Calculated properties

compound & symmetry & system & theory & remark & result \\
\hline
amorphous InGaZnO_x (In/Ga/Zn molar ratio 2/1/1) & - & Ga atom (with a share of the trapped electrons; neighbours O at 1.91, 1.96 and 2.05 Å; nearest metal Zn at 2.49 Å; 1.65 Å from the defect) at an O vacancy holding one H (charge -1; as H on metal; the missing O was bonded to 1 Ga and 2 Zn; nearest metals Zn at 1.6 Å, Ga at 1.6 Å, Zn at 2.6 Å, Zn at 2.7 Å and Zn at 3.4 Å) & HSE06 ΔSCF on r²SCAN geometries & not checked against measurements; a learned potential made the glass; it may ionize in a larger cell; metals trap two of the electrons, and in HSE06 such forms are almost never as stable as charge +1; without the cell's charged background, about 0.2 eV higher per unit of positive charge & core-level Ga 2p binding-energy shift (relative to its element's mean in the defect-free film) -0.43 eV \\
Cl-loss step SiClN(CH$_3$)$_2$* → SiN(CH$_3$)$_2$* + Cl* on the ScSi(010) slab (Sc/Si-terminated, bulk cell edges c < a < b) & - & - & r²SCAN+rVV10//rev-vdW-DF2 & the same calculation in rev-vdW-DF2 missed its lab check; the saddle is mainly another motion than the bond's breaking & activation barrier from the adsorbed reactant 0.03 eV \\
cubic Y$_2$O$_3$ & Ia-3 & F$_\text{O}$–F$_\text{O}$ center, charge +1, spin 1/2, about C1 symmetry, nucleus: Y with 5 O at 2.21 to 2.35 Å and 1 F at 2.49 Å, 4.07 Å from the atom with the most spin, mean of 2 alike & DFT-HSE06 & hardly checked against measurements for such a metal; this charge is never the stable one; the orbital term is left out, and may be large; the isotropic part lacks core polarization & isotropic ⁸⁹Y hyperfine coupling a -30.5 MHz; axial ⁸⁹Y hyperfine coupling b (A∥ = a + 2b) -3.23 MHz \\
ordered In$_{0.125}$Al$_{0.875}$N & Cm & Se$_\text{N}$ center, ordered-alloy cell, site 2a, Al coordination number 4, mean distance to these Al atoms 1.94 Å, with elemental reference states as the atomic chemical potentials & rev-vdW-DF2 with HSE06 band edges & not converged with the cell's size; not checked against measurements & formation energy with Fermi level in mid gap 2.35 eV; most stable charge with Fermi level in mid gap 1 e \\
GaN(0001), with three Cl for every four top Ga atoms & - & top Ga atom (originally bonded to 3 N and 2 Cl) carrying 2 H (the surface has 2 Cl fewer), 1.05 nm² cell & r²SCAN+rVV10 & a state may be metastable; the polar slab has an unscreened field & Bader charge of the Ga atom 1.39 e; total Bader charge of the ligands -0.70 e; outward displacement of the Ga atom 2.73 Å; length of the Ga atom's shortest bond to the surface 2.30 Å; number of the Ga atom's remaining bonds to the surface 2 \\
a-InZnO (In:Zn = 1:2) & - & 84 O atoms, defect-free, melt-quenched sample 5 & DFT-r2SCAN & such values missed their lab check; a learned potential made the glass & mean size of the quadrupole coupling C_Q of ¹⁷O (over all) 2.55 MHz; mean size of the quadrupole coupling C_Q of ¹⁷O (over the 9 bonded to 3 metals) 4.13 MHz; mean size of the quadrupole coupling C_Q of ¹⁷O (over the 73 bonded to 4 metals) 2.37 MHz \\
amorphous InGaZnO_x (In/Ga/Zn molar ratio 2/1/2) & - & O atom (neighbours Ga at 1.84 Å (which has 4 O), Zn at 1.87 Å (3 O), Zn at 1.91 Å (4 O); 3.33 Å from the defect) at an O vacancy (charge 0; the missing O was bonded to 2 In and 1 Zn; nearest metals In at 1.9 Å, Zn at 2.3 Å, Zn at 2.6 Å, In at 2.7 Å and Zn at 3.2 Å) & DFT-r2SCAN & such values missed their lab check; a learned potential made the glass; it may ionize in a larger cell & quadrupole coupling C_Q of ¹⁷O 4.61 MHz; field-gradient asymmetry η 0.47 \\
amorphous InGaZnO_x (In/Ga/Zn molar ratio 5/1/6) & - & O atom (of those within 4 Å) whose 1s level changes most at an O vacancy (charge 0) & LAK with a full core hole on r²SCAN geometries & such values missed their lab check; a learned potential made the glass; some sites may ionize in a larger cell; some sites include a lasting rearrangement of the glass & onset of the O K-edge absorption (where the cross-section reaches 0.25 Mb, with 1 eV broadening, calibrated to ZnO's measured peak, mean over 26 sites) 531.59 eV; onset of the O K-edge absorption (where the cross-section reaches 0.25 Mb, with 1 eV broadening, calibrated to ZnO's measured peak, lowest of 26 sites) 530.72 eV; onset of the O K-edge absorption (where the cross-section reaches 0.25 Mb, with 1 eV broadening, calibrated to ZnO's measured peak, highest of 26 sites) 532.51 eV; scatter (1σ) of the onset of the O K-edge absorption (over 26 sites) 0.52 eV; onset of the O K-edge absorption (where the cross-section reaches 0.25 Mb, with 1 eV broadening, calibrated to ZnO's measured peak, mean over the 3 sites where it's bonded to 1 Ga and 3 Zn) 532.30 eV; onset of the O K-edge absorption (where the cross-section reaches 0.25 Mb, with 1 eV broadening, calibrated to ZnO's measured peak, mean over the 3 sites where it's bonded to 2 In, 1 Ga and 1 Zn) 531.45 eV \\
Si(100)-(2×1) with one OH and one H coadsorbed on each dimer in a non-alternating arrangement along the row & - & C atom (in a molecule with no bond to the surface; bonded to 3 H and N; one of 2 alike) of intact adsorbed HNMe2, adsorbed at a surface density of 0.85 × 10¹⁴ per cm² & PBEsol ΔSCF on r²SCAN+rVV10 geometries & not checked against measurements; the surface is metastable, as it has a lower form & core-level C 1s binding-energy shift (relative to C bonded to 3 H and N in gaseous HNMe2) -1.03 eV \\
amorphous InGaZnO_x (In/Ga/Zn molar ratio 1/3/6) & - & O atom (bonded to 4 Zn; 2.75 Å from the defect) at an O vacancy with one H 2.5 Å away (charge -1; as H on metal; the missing O was bonded to 1 Ga and 2 Zn; the metals nearest to the vacant site are Zn at 1.3 Å, Ga at 1.7 Å, Ga at 2.8 Å, Zn at 2.9 Å and Zn at 3.4 Å) & DFT-r2SCAN & not checked against measurements; a learned potential made the glass; metals trap two of the electrons, and in HSE06 such forms are almost never as stable as charge +1; without the cell's charged background, about 0.2 eV higher per unit of positive charge; with the core hole its sign may differ & initial-state O 1s binding-energy shift (relative to its element's mean in the defect-free film) -0.09 eV; initial-state O 1s binding-energy shift (relative to the same atom without the defect) -0.15 eV \\
4H-SiC(0001), with one H on each top Si atom & - & etch step (*C)SiH3 + *Si-H → *C-*Si + SiH4(g), where the two that stay were already bonded before the step (SiH4 leaving, with a neighbour's H; once the site has reacted with 2 H2), 0.98 nm² cell & r²SCAN+rVV10 & may include the relief of strain in an etched pit; on the hexagonally stacked one of this polytype's two terraces & zero-point correction to the reaction energy (to the separated products) -0.14 eV \\
reaction MoH2Cp2* + H* → MoH2(Cp)* + CpH* on Si-terminated Mo5Si3(110) & - & - & rev-vdW-DF2 & this method puts whole depositions too far uphill & reaction energy (each species adsorbed separately) -1.83 eV \\
adsorbate-free Ti(0001) & - & C atom (in C3H7Si; bonded to 3 H and Si) of reacted SiMe3Cl (split into C3H7Si (on Ti), 2 × H (on Ti) and Cl (on Ti)), adsorbed at a surface density of 0.84 × 10¹⁴ per cm² & r²SCAN ΔSCF on r²SCAN+rVV10 geometries & not checked against measurements; other products may be lower & core-level C 1s binding-energy shift (relative to C bonded to 3 H and Si in gaseous SiMe3Cl, after adding the adsorbate-free surface's work function) -1.16 eV; initial-state part of the C 1s shift (relative to C bonded to 3 H and Si in gaseous SiMe3Cl, after adding the adsorbate-free surface's work function) 0.96 eV; final-state (screening) part of the C 1s shift (relative to C bonded to 3 H and Si in gaseous SiMe3Cl, after adding the adsorbate-free surface's work function) -2.12 eV \\
alpha-quartz GeO2 & P3121 & Al on Ge's site next to Hf on Ge's site, charge 0, spin 1/2, about C1 symmetry, nucleus: Hf with 4 O at 1.91 to 2.03 Å, part of the defect, 2.03 Å from the atom with the most spin & PBEsol on HSE06 geometries & HSE06, which gave the structure, may spread the hole too far & net spin on the atom (in its Voronoi cell) -0.004 electrons \\
reaction Ni(CH2CHCH2)(Cp)* → Ni(CH2CHCH2)* + (Cp)* on Si-terminated NiSi2(111) precovered with 2.6 N(CH3)2 per nm² & - & A = 1.15 nm² & harmonic transition-state theory on RPBE//rev-vdW-DF2 & may be too fast, as any rise to the separated fragments isn't counted & log10 of the reaction probability per collision from the gas (300 °C, if the layer doesn't block it) -17.1 \\
ordered Hf$_{0.5}$Zr$_{0.5}$O$_2$ & Pc & La$_\text{Zr}$–V$_\text{O}$ center, 1Hf+2Zr-coordinated O site (mean 2.11 Å), net spin polarization 0 μB in the +1 charge state and 1 μB in the 0 charge state & HISS & this method missed its lab check & transition level above valence band (+1/0) 4.56 eV; transition level below conduction band (+1/0) 1.93 eV \\
bare θ-TaN(0001), ending in Ta & - & ordered monolayer of the amine C4H11N (R-NH2 → RNH2*, R = butyl), 5.38 molecules per nm², 2 per cell & rev-vdW-DF2 & this kind of calculation missed its lab check & monolayer thickness (from the uncoated surface's top atom to the molecules', not counting H) 6.9 Å \\
amorphous In-Ga-Zn oxide (In:Ga:Zn = 3:2:1) & - & In atom (bonded to 5 O and 1 H; to 6 O without the defect; 2.20 Å from the defect) at an O vacancy holding one H (charge -1; as H on metal; the missing O was bonded to 2 In, 1 Ga and 1 Zn; nearest metals Zn at 1.8 Å, Ga at 2.0 Å, In at 2.2 Å, In at 2.6 Å and In at 3.3 Å) & LAK on r²SCAN geometries & such values missed their lab check, which had only other elements; a learned potential made the glass; it may ionize in a larger cell; metals trap two of the electrons, and in HSE06 such forms are almost never as stable as charge +1; includes a lasting rearrangement of the glass & quadrupole coupling C_Q of ¹¹⁵In 244 MHz \\
HfC & Fm-3m & vacancy-mediated migration of cobalt, occupying the C lattice site, associated with a missing C atom & optB86b-vdW on r²SCAN geometries & the same calculation in r2SCAN missed its lab check; a lower path may be missing & activation energy of diffusion at a fixed vacancy concentration 2.17 eV \\
β-Ga$_2$O$_3$ & C2/m & F$_\text{O}$–Fe$_\text{Ga}$ center, charge 0, spin 2, on the O site with 3 Ga at a mean 1.91 Å and the Ga site with 6 O at a mean 2.00 Å, about C1 symmetry, nucleus: O with 3 Ga at 1.86 to 2.01 Å and 1 Fe at 2.19 Å, 2.19 Å from the atom with the most spin, mean of 2 alike & PBEsol on HSE06 geometries & - & isotropic ¹⁷O hyperfine coupling a -9.55 MHz; axial ¹⁷O hyperfine coupling b (A∥ = a + 2b) -2.06 MHz; net spin on the atom (in its Voronoi cell) 0.059 electrons \\
HfO$_2$ & Pca2$_1$ & Sc$_\text{Hf}$–H$_\text{i}$ center, global-minimum configuration found for each charge state & DFT-HSE06 & not checked against measurements & change in formation energy at a hydrostatic volume change of -1.5% (charge 0) 32 meV; change in formation energy at a hydrostatic volume change of +1.5% (charge 0) -36 meV; change in formation energy at -2% biaxial strain in the (001) plane (charge 0) 22 meV; change in formation energy at +2% biaxial strain in the (001) plane (charge 0) -42 meV; change in formation energy at -1% strain under uniaxial stress along [100] (charge 0) 5 meV; change in formation energy at +1% strain under uniaxial stress along [100] (charge 0) -5 meV \\
CaTiO$_3$–CaZrO$_3$ perovskite superlattice with (110) orientation & - & period: 1 + 1 cation planes, stress: zero, space group: P21/c & HSE06 on r²SCAN+rVV10 geometries & not checked against measurements & calculated band gap 4.99 eV \\
gaseous AlFI & - & name: fluoroiodoaluminium & G0W0@ωB97X-D3(BJ)//ωB97X-D3(BJ) & not checked against measurements & binding energy of occupied level 7 (counted from the highest, with levels of like energy grouped) 21.4 eV; binding energy of occupied level 8 (counted from the highest, with levels of like energy grouped) 36.2 eV \\
β-Si$_3$N$_4$(0001) precovered with 6.0 F nm⁻² and 6.0 NH nm⁻², with a further 5.3 HF nm⁻² adsorbed & - & cell area 1.50 nm² & r²SCAN+rVV10 & a rebuilt layer, which a real surface needn't reach & shift of the vacuum level from the unmodified surface (against the potential deep in the slab) -0.56 eV \\